{"compound": "Si6B7P7H36", "space_group": "R3m, rhombohedral", "method": "DD-r2SCANH", "difference between the lowest direct and fundamental band gaps (E_dir − Eg) in DD-r2SCANH [eV]": 0.01}
{"compound": "In2SiTe5", "space_group": "C222_1, orthorhombic", "method": "r2SCAN+rVV10", "volume per atom [Å3/atom]": 34.7}